Relaxed structures from a DFT study of CH2 adsorbed on Ni-terminated δ-Ni2Si(100) (axes b < a < c) precovered with 7.6 CH3 per nm²

They can include metastable forms and reference structures, such as a clean host or a free molecule. Learned potentials proposed many of the starting structures, and made any amorphous part.

A slab (C9H26Ni48Si24), relaxed in rev-vdW-DF2 with the first 32 atoms held:
107
Lattice="10.2355 0 0 -0.551 10.2207 0 0 0 22.5" pbc="T T F"
Ni 0.311 1.679 6
Ni 7.85 4.234 6
Ni 5.154 6.789 6
Ni 2.457 9.344 6
Ni 4.737 0.949 6.646
Ni 2.041 3.504 6.646
Ni 9.58 6.059 6.646
Ni 6.883 8.614 6.646
Si 9.008 0.055 6.872
Si 6.311 2.61 6.872
Si 3.615 5.165 6.872
Si 0.918 7.72 6.872
Si 2.542 1.332 7.232
Si -0.155 3.887 7.232
Si 7.384 6.443 7.232
Si 4.687 8.998 7.232
Ni 8.507 2.226 7.459
Ni 5.81 4.782 7.459
Ni 3.114 7.337 7.459
Ni 0.417 9.892 7.459
Ni 6.777 0.401 8.104
Ni 4.081 2.956 8.104
Ni 1.384 5.511 8.104
Ni 8.923 8.067 8.104
Ni 0.762 2.154 8.508
Ni 8.3 4.709 8.508
Ni 5.604 7.264 8.508
Ni 2.907 9.819 8.508
Ni 9.268 0.329 9.154
Ni 6.571 2.884 9.154
Ni 3.874 5.439 9.154
Ni 1.178 7.994 9.154
Si 2.296 3.77 9.326
Si 4.989 1.215 9.37
Si 9.829 6.331 9.376
Si 7.127 8.874 9.361
Si 8.745 2.473 9.785
Si 6.054 5.026 9.774
Si 3.346 7.588 9.782
Si 0.653 10.148 9.774
Ni 0.09 4.147 9.937
Ni 2.783 1.594 9.964
Ni 7.626 6.691 9.998
Ni 4.91 9.249 9.995
Ni 7.192 0.837 10.54
Ni 4.484 3.412 10.595
Ni 1.821 5.943 10.584
Ni 9.342 8.516 10.556
Ni 0.387 1.752 10.98
Ni 7.959 4.306 10.975
Ni 5.218 6.838 10.992
Ni 2.506 9.448 10.979
Ni 4.709 0.954 11.646
Ni 2.003 3.496 11.568
Ni 6.835 8.592 11.617
Ni 9.592 6.046 11.658
Si 6.269 2.551 12.077
Si 3.575 5.125 12.115
Si 0.88 7.682 12.054
Si 8.385 10.216 12.09
Ni 8.511 2.218 12.213
Ni 5.83 4.754 12.174
Ni 3.129 7.379 12.177
Ni 0.376 9.874 12.223
Si -0.151 3.925 12.334
Si 2.547 1.333 12.379
Si 7.401 6.453 12.409
Si 4.718 9.066 12.408
Ni 8.895 8.097 12.944
Ni 6.856 0.481 12.971
Ni 4.066 2.964 13.055
Ni 1.454 5.602 13.072
C 3.075 4.524 13.91
C 1.811 0.607 14.037
H 5.946 4.795 14.04
C 6.669 5.662 14.04
H 8.821 2.383 14.12
C 9.519 3.263 14.07
H 3.258 7.522 14.091
C 4.039 8.332 14.075
H 0.453 10.034 14.061
H 2.238 3.966 14.354
H 2.646 0.179 14.604
H 1.382 1.449 14.594
H 0.176 2.954 14.632
H 9.02 4.078 14.607
H 7.531 5.298 14.614
H 6.171 6.463 14.599
H 4.902 7.932 14.626
H 3.604 9.166 14.642
H 3.632 5.032 14.713
C 7.133 0.632 14.898
H 4.612 1.319 14.938
C 4.288 2.365 14.922
C 1.068 6.253 14.898
H 0.859 7.33 14.93
C 8.533 8.111 14.853
H 7.481 8.327 15.074
H 8.174 0.407 15.166
H 6.882 1.648 15.235
H 0.177 5.71 15.246
H 8.811 7.133 15.269
H 9.163 8.892 15.31
H 5.079 2.997 15.357
H 5.919 10.131 15.401
H 3.372 2.487 15.514
H 1.918 6.027 15.557

A slab (C9H26Ni48Si24), relaxed in rev-vdW-DF2 with the first 32 atoms held:
107
Lattice="10.2355 0 0 -0.551 10.2207 0 0 0 22.5" pbc="T T F"
Ni 0.311 1.679 6
Ni 7.85 4.234 6
Ni 5.154 6.789 6
Ni 2.457 9.344 6
Ni 4.737 0.949 6.646
Ni 2.041 3.504 6.646
Ni 9.58 6.059 6.646
Ni 6.883 8.614 6.646
Si 9.008 0.055 6.872
Si 6.311 2.61 6.872
Si 3.615 5.165 6.872
Si 0.918 7.72 6.872
Si 2.542 1.332 7.232
Si -0.155 3.887 7.232
Si 7.384 6.443 7.232
Si 4.687 8.998 7.232
Ni 8.507 2.226 7.459
Ni 5.81 4.782 7.459
Ni 3.114 7.337 7.459
Ni 0.417 9.892 7.459
Ni 6.777 0.401 8.104
Ni 4.081 2.956 8.104
Ni 1.384 5.511 8.104
Ni 8.923 8.067 8.104
Ni 0.762 2.154 8.508
Ni 8.3 4.709 8.508
Ni 5.604 7.264 8.508
Ni 2.907 9.819 8.508
Ni 9.268 0.329 9.154
Ni 6.571 2.884 9.154
Ni 3.874 5.439 9.154
Ni 1.178 7.994 9.154
Si 4.995 1.2 9.335
Si 2.272 3.767 9.308
Si 7.133 8.882 9.336
Si 9.833 6.321 9.352
Si 8.746 2.5 9.77
Si 6.037 5.03 9.774
Si 3.375 7.605 9.773
Si 0.653 10.134 9.769
Ni 2.787 1.579 9.933
Ni 7.626 6.7 9.928
Ni 0.067 4.145 10.015
Ni 4.945 9.247 10
Ni 4.49 3.378 10.523
Ni 1.808 5.985 10.523
Ni 9.305 8.492 10.547
Ni 7.238 0.831 10.584
Ni 0.381 1.74 11.017
Ni 7.851 4.381 11.025
Ni 5.262 6.826 11.028
Ni 2.553 9.435 11.012
Ni 2.043 3.469 11.542
Ni 4.74 0.964 11.6
Ni 9.558 6.098 11.614
Ni 6.916 8.582 11.594
Si 6.269 2.587 12.004
Si 3.557 5.132 11.952
Si 8.98 0.063 12.085
Si 0.903 7.671 12.063
Ni 0.445 9.891 12.115
Ni 8.496 2.294 12.151
Ni 3.128 7.332 12.194
Ni 5.749 4.76 12.343
Si 2.549 1.348 12.355
Si -0.097 3.942 12.411
Si 7.395 6.424 12.365
Si 4.721 9.056 12.383
Ni 1.451 5.509 12.91
Ni 6.792 0.462 13.044
Ni 4.133 3.08 12.985
Ni 9.106 8.284 13.103
C 7.857 9.818 13.905
H 8.516 2.437 14.024
C 9.4 3.135 14.031
H 3.342 7.393 14.037
C 4.071 8.258 14.037
C 2.733 1.593 14.272
H 5.598 5.149 14.329
C 7.66 6.448 14.301
C 5.007 4.216 14.428
H 7.376 8.958 14.388
H -0.026 2.594 14.536
H 7.717 5.396 14.614
H 4.951 7.873 14.571
C 0.125 8.676 14.627
H 3.587 9.047 14.627
H 0.505 9.708 14.618
H 8.902 0.216 14.671
H 3.063 0.645 14.72
H 1.759 1.882 14.689
H 3.45 2.367 14.65
H 9.076 3.979 14.655
H 8.596 6.916 14.659
H 6.815 6.928 14.82
H 0.963 7.982 14.759
C 6.232 0.75 14.916
C 1.405 5.324 14.851
H 5.19 1.081 14.96
H 5.599 3.519 15.037
H 4.096 4.53 14.963
H 1.604 4.293 15.181
H 0.421 5.636 15.238
H 6.881 1.535 15.338
H 2.177 5.986 15.279
H 9.666 8.581 15.479
H 5.798 10.061 15.523

A slab (C9H26Ni48Si24), relaxed in rev-vdW-DF2 with the first 32 atoms held:
107
Lattice="10.2355 0 0 -0.551 10.2207 0 0 0 22.5" pbc="T T F"
Ni 0.311 1.679 6
Ni 7.85 4.234 6
Ni 5.154 6.789 6
Ni 2.457 9.344 6
Ni 4.737 0.949 6.646
Ni 2.041 3.504 6.646
Ni 9.58 6.059 6.646
Ni 6.883 8.614 6.646
Si 9.008 0.055 6.872
Si 6.311 2.61 6.872
Si 3.615 5.165 6.872
Si 0.918 7.72 6.872
Si 2.542 1.332 7.232
Si -0.155 3.887 7.232
Si 7.384 6.443 7.232
Si 4.687 8.998 7.232
Ni 8.507 2.226 7.459
Ni 5.81 4.782 7.459
Ni 3.114 7.337 7.459
Ni 0.417 9.892 7.459
Ni 6.777 0.401 8.104
Ni 4.081 2.956 8.104
Ni 1.384 5.511 8.104
Ni 8.923 8.067 8.104
Ni 0.762 2.154 8.508
Ni 8.3 4.709 8.508
Ni 5.604 7.264 8.508
Ni 2.907 9.819 8.508
Ni 9.268 0.329 9.154
Ni 6.571 2.884 9.154
Ni 3.874 5.439 9.154
Ni 1.178 7.994 9.154
Si 2.293 3.769 9.342
Si 9.827 6.331 9.331
Si 4.982 1.212 9.354
Si 7.128 8.874 9.368
Si 8.743 2.472 9.756
Si 6.058 5.034 9.783
Si 3.341 7.576 9.784
Si 0.662 10.152 9.781
Ni 0.086 4.153 9.938
Ni 2.78 1.587 9.979
Ni 7.62 6.691 9.988
Ni 4.915 9.25 9.966
Ni 4.508 3.409 10.549
Ni 9.356 8.515 10.535
Ni 7.191 0.85 10.552
Ni 1.789 5.944 10.608
Ni 0.319 1.757 11.005
Ni 7.923 4.211 11.028
Ni 5.24 6.881 10.962
Ni 2.548 9.42 10.982
Ni 4.724 0.959 11.614
Ni 1.982 3.497 11.578
Ni 9.554 6.048 11.56
Ni 6.839 8.632 11.631
Si 8.971 0.015 12.001
Si 6.279 2.601 12.055
Si 3.526 5.096 12.067
Si 0.866 7.665 12.077
Ni 5.78 4.807 12.196
Ni 3.11 7.304 12.181
Ni 0.422 9.884 12.188
Si 10.002 3.855 12.283
Si 2.569 1.373 12.376
Ni 8.466 2.146 12.413
Si 7.409 6.496 12.403
Si 4.703 9.047 12.401
Ni 4.07 3.033 12.947
Ni 8.941 8.111 12.918
Ni 6.715 0.495 13.029
Ni 1.383 5.603 13.132
C 1.894 0.606 14.028
C 0.187 4.368 14.029
C 6.755 5.654 14.034
H 3.543 7.167 13.974
C 4.079 8.152 14.006
H 5.911 4.905 14.056
H 0.546 10.028 14.057
C 8.678 1.681 14.356
H 9.76 1.8 14.473
H 7.61 5.135 14.487
H 5.012 7.912 14.534
H 2.758 0.178 14.554
H 1.486 1.442 14.612
H 9.613 4.844 14.596
H 3.462 8.807 14.628
H 0.713 3.634 14.655
H 6.42 6.47 14.689
C 5.966 0.489 14.835
H 8.412 0.703 14.775
H 4.883 0.38 14.915
H 8.147 2.471 14.903
C 3.765 3.195 14.86
C 8.821 8.023 14.86
C 1.674 6.108 15.025
H 1.572 7.202 15.035
H 2.713 3.396 15.104
H 2.706 5.799 15.247
H 9.065 7.014 15.223
H 7.809 8.301 15.194
H 6.261 1.455 15.267
H 4.075 2.245 15.321
H 4.382 4.011 15.271
H 9.544 8.739 15.285
H 5.915 9.885 15.369
H 1.014 5.689 15.792

A slab (C9H26Ni48Si24), relaxed in rev-vdW-DF2 with the first 32 atoms held:
107
Lattice="10.2355 0 0 -0.551 10.2207 0 0 0 22.5" pbc="T T F"
Ni 0.311 1.679 6
Ni 7.85 4.234 6
Ni 5.154 6.789 6
Ni 2.457 9.344 6
Ni 4.737 0.949 6.646
Ni 2.041 3.504 6.646
Ni 9.58 6.059 6.646
Ni 6.883 8.614 6.646
Si 9.008 0.055 6.872
Si 6.311 2.61 6.872
Si 3.615 5.165 6.872
Si 0.918 7.72 6.872
Si 2.542 1.332 7.232
Si -0.155 3.887 7.232
Si 7.384 6.443 7.232
Si 4.687 8.998 7.232
Ni 8.507 2.226 7.459
Ni 5.81 4.782 7.459
Ni 3.114 7.337 7.459
Ni 0.417 9.892 7.459
Ni 6.777 0.401 8.104
Ni 4.081 2.956 8.104
Ni 1.384 5.511 8.104
Ni 8.923 8.067 8.104
Ni 0.762 2.154 8.508
Ni 8.3 4.709 8.508
Ni 5.604 7.264 8.508
Ni 2.907 9.819 8.508
Ni 9.268 0.329 9.154
Ni 6.571 2.884 9.154
Ni 3.874 5.439 9.154
Ni 1.178 7.994 9.154
Si 4.985 1.215 9.336
Si 2.298 3.764 9.316
Si 9.819 6.326 9.336
Si 7.132 8.86 9.312
Si 8.744 2.475 9.755
Si 6.051 5.045 9.777
Si 3.341 7.592 9.75
Si 0.676 10.158 9.777
Ni 0.1 4.15 9.92
Ni 2.788 1.582 9.982
Ni 7.605 6.67 10.038
Ni 4.924 9.254 9.952
Ni 7.194 0.84 10.529
Ni 9.355 8.514 10.511
Ni 4.491 3.433 10.573
Ni 1.83 5.959 10.561
Ni 0.313 1.776 11.01
Ni 7.974 4.229 11.025
Ni 2.561 9.386 11.027
Ni 5.086 6.893 11.074
Ni 2.035 3.464 11.544
Ni 6.847 8.601 11.548
Ni 4.772 0.93 11.603
Ni 9.602 6.04 11.582
Si 6.304 2.58 11.98
Si 0.862 7.692 12.018
Si 8.431 10.215 11.956
Ni 5.854 4.802 12.146
Si 3.591 5.115 12.1
Ni 0.421 9.901 12.168
Si -0.175 3.88 12.304
Si 2.624 1.327 12.355
Ni 8.496 2.174 12.394
Si 7.439 6.511 12.427
Ni 3.022 7.33 12.438
Si 4.701 8.979 12.382
Ni 8.95 8.124 12.905
Ni 6.918 0.458 12.982
Ni 4.162 2.949 13.024
Ni 1.464 5.457 12.997
C 3.052 4.41 13.884
C 1.819 0.725 14.018
H 5.96 4.846 14.017
C 6.652 5.735 14.038
H 0.482 10.135 14.033
C -0.039 4.339 14.239
H 8.834 2.233 14.316
C 5.088 9.263 14.271
C 8.024 1.47 14.412
H 2.336 3.737 14.362
C 2.53 7.474 14.381
H 1.332 1.596 14.481
H 9.152 4.535 14.51
H 0.508 5.246 14.62
H 6.097 6.531 14.551
H 2.346 8.537 14.577
H 5.883 9.981 14.615
H 2.63 0.362 14.664
H 3.567 4.995 14.664
H 7.49 5.412 14.671
H 5.421 8.3 14.68
H 0.345 3.489 14.822
H 1.679 6.931 14.822
H 4.174 9.587 14.782
H 8.499 0.625 14.934
H 4.966 1.425 14.944
C 4.532 2.427 14.895
H 3.443 7.136 14.894
C 8.873 8.036 14.855
H 7.249 1.934 15.039
H 9.168 7.04 15.224
H 7.859 8.258 15.223
H 5.254 3.155 15.299
H 9.572 8.78 15.27
H 3.625 2.459 15.515

A slab (C9H26Ni48Si24), relaxed in rev-vdW-DF2 with the first 32 atoms held:
107
Lattice="10.2355 0 0 -0.551 10.2207 0 0 0 22.5" pbc="T T F"
Ni 0.311 1.679 6
Ni 7.85 4.234 6
Ni 5.154 6.789 6
Ni 2.457 9.344 6
Ni 4.737 0.949 6.646
Ni 2.041 3.504 6.646
Ni 9.58 6.059 6.646
Ni 6.883 8.614 6.646
Si 9.008 0.055 6.872
Si 6.311 2.61 6.872
Si 3.615 5.165 6.872
Si 0.918 7.72 6.872
Si 2.542 1.332 7.232
Si -0.155 3.887 7.232
Si 7.384 6.443 7.232
Si 4.687 8.998 7.232
Ni 8.507 2.226 7.459
Ni 5.81 4.782 7.459
Ni 3.114 7.337 7.459
Ni 0.417 9.892 7.459
Ni 6.777 0.401 8.104
Ni 4.081 2.956 8.104
Ni 1.384 5.511 8.104
Ni 8.923 8.067 8.104
Ni 0.762 2.154 8.508
Ni 8.3 4.709 8.508
Ni 5.604 7.264 8.508
Ni 2.907 9.819 8.508
Ni 9.268 0.329 9.154
Ni 6.571 2.884 9.154
Ni 3.874 5.439 9.154
Ni 1.178 7.994 9.154
Si 5.002 1.212 9.346
Si 2.288 3.782 9.299
Si 9.83 6.332 9.378
Si 7.126 8.875 9.358
Si 0.657 10.145 9.74
Si 8.747 2.479 9.787
Si 6.043 5.023 9.781
Si 3.353 7.583 9.78
Ni 2.789 1.593 9.879
Ni 0.075 4.147 9.956
Ni 7.631 6.698 9.988
Ni 4.911 9.247 10
Ni 7.213 0.841 10.544
Ni 4.462 3.396 10.596
Ni 1.819 5.954 10.592
Ni 9.375 8.554 10.589
Ni 0.364 1.649 11.011
Ni 7.941 4.325 10.981
Ni 5.246 6.846 10.999
Ni 2.44 9.418 10.998
Ni 1.951 3.48 11.502
Ni 4.707 0.917 11.598
Ni 6.875 8.607 11.618
Ni 9.569 6.093 11.659
Si 8.991 0.022 12.108
Si 6.231 2.527 12.076
Si 3.522 5.066 12.15
Si 0.887 7.721 12.062
Si 2.515 1.312 12.174
Ni 8.493 2.24 12.212
Ni 5.781 4.726 12.183
Ni 3.135 7.34 12.173
Si -0.183 3.967 12.345
Si 7.379 6.444 12.405
Si 4.742 9.032 12.382
Ni 0.418 9.881 12.515
Ni 6.853 0.478 12.967
Ni 3.964 2.865 13.04
Ni 8.858 8.116 13.008
Ni 1.384 5.577 13.058
C 2.964 4.502 13.924
C 9.55 3.124 14.025
H 5.932 4.721 14.013
C 6.657 5.589 14.016
H 3.228 7.489 14.032
C 3.989 8.327 14.028
H 8.786 2.301 14.081
H 2.228 3.811 14.339
H 0.235 2.686 14.44
H 3.489 9.161 14.539
C 0.705 9.966 14.477
H 7.532 5.2 14.554
H 6.168 6.368 14.613
H 4.828 7.955 14.634
H 2.241 0.177 14.698
H 9.173 3.916 14.687
H 3.503 5.005 14.744
C 8.208 8.115 14.841
H 0.474 0.397 14.894
C 7.036 0.724 14.895
H 4.434 1.111 14.873
C 4.04 2.131 14.868
C 0.798 5.915 14.911
H -0.284 6.064 14.948
H 7.133 8.296 14.942
H 0.638 8.975 14.941
H 8.066 0.506 15.209
H 6.773 1.75 15.189
H 1.302 6.834 15.249
H 8.471 7.164 15.326
H 8.758 8.936 15.322
H 6.353 0.02 15.399
H 3.065 2.163 15.374
H 4.739 2.797 15.398
H 1.082 5.087 15.575

A slab (C8H24Ni48Si24), relaxed in rev-vdW-DF2 with the first 32 atoms held:
104
Lattice="10.2355 0 0 -0.551 10.2207 0 0 0 22.5" pbc="T T F"
Ni 0.311 1.679 6
Ni 7.85 4.234 6
Ni 5.154 6.789 6
Ni 2.457 9.344 6
Ni 4.737 0.949 6.646
Ni 2.041 3.504 6.646
Ni 9.58 6.059 6.646
Ni 6.883 8.614 6.646
Si 9.008 0.055 6.872
Si 6.311 2.61 6.872
Si 3.615 5.165 6.872
Si 0.918 7.72 6.872
Si 2.542 1.332 7.232
Si -0.155 3.887 7.232
Si 7.384 6.443 7.232
Si 4.687 8.998 7.232
Ni 8.507 2.226 7.459
Ni 5.81 4.782 7.459
Ni 3.114 7.337 7.459
Ni 0.417 9.892 7.459
Ni 6.777 0.401 8.104
Ni 4.081 2.956 8.104
Ni 1.384 5.511 8.104
Ni 8.923 8.067 8.104
Ni 0.762 2.154 8.508
Ni 8.3 4.709 8.508
Ni 5.604 7.264 8.508
Ni 2.907 9.819 8.508
Ni 9.268 0.329 9.154
Ni 6.571 2.884 9.154
Ni 3.874 5.439 9.154
Ni 1.178 7.994 9.154
Si 4.991 1.201 9.325
Si 2.279 3.771 9.324
Si 9.833 6.312 9.325
Si 7.121 8.881 9.325
Si 8.759 2.493 9.78
Si 6.04 5.024 9.78
Si 3.366 7.603 9.78
Si 0.647 10.135 9.78
Ni 2.784 1.588 9.923
Ni 7.626 6.698 9.923
Ni 0.076 4.131 10.014
Ni 4.918 9.241 10.014
Ni 7.21 0.858 10.523
Ni 4.49 3.389 10.532
Ni 1.817 5.968 10.523
Ni 9.333 8.499 10.532
Ni 0.414 1.69 11.031
Ni 7.856 4.337 11.03
Ni 5.257 6.801 11.031
Ni 2.463 9.448 11.03
Ni 4.712 0.952 11.568
Ni 2.046 3.479 11.568
Ni 9.554 6.063 11.568
Ni 6.888 8.589 11.568
Si 8.965 0.023 12.009
Si 6.281 2.564 12.007
Si 3.571 5.133 12.01
Si 0.888 7.674 12.007
Ni 8.517 2.238 12.172
Ni 3.124 7.348 12.172
Si 2.549 1.341 12.352
Si -0.103 3.942 12.412
Ni 5.784 4.752 12.368
Si 7.392 6.451 12.352
Si 4.739 9.052 12.412
Ni 0.39 9.862 12.368
Ni 6.815 0.44 12.909
Ni 1.421 5.551 12.909
Ni 4.173 3.054 12.989
Ni 9.015 8.165 12.989
H 8.621 2.35 14.035
C 9.397 3.169 14.04
H 3.228 7.461 14.036
C 4.004 8.279 14.041
C 2.822 1.634 14.266
H 5.957 4.903 14.347
C 7.665 6.745 14.266
H 0.562 10.015 14.347
C 5.184 4.107 14.436
C -0.21 9.218 14.436
H 3.546 2.42 14.62
H 0.007 2.755 14.607
H 8.937 3.992 14.604
H 8.39 7.529 14.62
H 4.85 7.866 14.607
H 3.544 9.103 14.604
H 3.186 0.703 14.722
H 1.864 1.928 14.717
H 8.028 5.813 14.722
H 6.707 7.039 14.718
C 6.726 0.345 14.855
C 1.332 5.455 14.855
H 5.664 3.295 15.004
H 4.36 4.558 15.009
H 0.271 8.407 15.005
H 9.2 9.67 15.008
H 5.713 0.578 15.218
H 1.617 4.454 15.217
H 0.319 5.69 15.218
H 6.462 9.565 15.217
H 7.429 1.085 15.273
H 2.037 6.194 15.273
